Calculated properties

compound & system & method & remark & 298 K enthalpy referenced to the isolated reactants [kJ/mol] \\
\hline
the reactant complex of the gas-phase addition Ta((CH3)3CN)(N(CH3)2)3 + NH3 → Ta((CH3)3CNH)(N(CH3)2)3(NH2) & singlet & PBE0-D3(BJ)//ωB97X-D3(BJ) & not checked against measurements & -26.8 \\